Computed values

According to DFT-r2SCAN, a Ga atom (bonded to 5 O; 3.07 Å from the defect) at an O vacancy (charge 0; the missing O was bonded to 2 In and 1 Ga; nearest metals Ga at 1.6 Å, In at 1.9 Å, In at 2.6 Å, Ga at 3.1 Å and In at 3.6 Å) in amorphous In-Ga-O with In:Ga = 2:1 (remark: such values missed their lab check; a learned potential made the glass) has a quadrupole coupling C_Q of ⁷¹Ga of -11.7 MHz and a field-gradient asymmetry η of 0.78.